Simulation summary

- bare monoclinic ZrO2(-111) substrate, ordered monolayer of the thiol C4H10S (R-SH → RS* + H*, R = butyl, H* on a surface anion), 4.51 molecules per nm², 2 per cell: rev-vdW-DF2 (remark: protons moved, so the layer isn't quite the equation's product) average number of bonds anchoring the adsorbate to the surface 1.5 per molecule
- bare rutile TiO2(110), ordered monolayer of the carboxylic acid C8H8O2 (R-COOH → RCOO* + H*, R = benzyl, H* on a surface anion), 2.61 molecules per nm², 1 per cell: rev-vdW-DF2 (remark: sensitive to the slab's thickness) average number of bonds anchoring the adsorbate to the surface 2 per molecule, avg. bond length, adsorbate O to substrate Ti 2.08 Å